Computed values

[DFT (PBEsol)] GaAlN2 (space group P3m1) (remark: doubtful: it includes the strain energy of another functional's geometry): relative total energy (Cm phase taken as zero) = 4.89 meV/atom
[DFT-LDA] wurtzite GeSi (space group P6₃mc): volume per atom = 21 Å³ per atom
[rev-vdW-DF2] SSeW (space group R3m): volume per atom = 19 Å³ per atom
[PET-MAD-S 1.6 (machine-learned potential)] ZrAsBr, sheet, +2% biaxial strain in its plane: E_strain = 6.210 meV/atom, average in-plane stress σ2D (+ tensile, − compressive) = 1.122 N/m
[PBE+D3(BJ)] HfZrS2Se2 (space group P-3m1), +2% biaxial strain in the (0001) plane (remark: without LO-TO splitting): maximum zone-center phonon frequency (no LO-TO splitting) = 306 cm^-1
[SevenNet-0 (machine-learned potential)] GeNi₃PtSi₃ (space group Pm), -0.8% biaxial strain in the (001) plane: E_strain = 0.854 meV/atom, mean biaxial stress (tension positive) = -1.277 GPa
[RPBE] Pb2BiTaS6 (space group C2/m): volume per atom = 26 Å³ per atom
[vdW-DF] NaO₂Sc (space group I4₁/amd): hole effective mass mh* harmonically averaged over directions = 1.504 m_0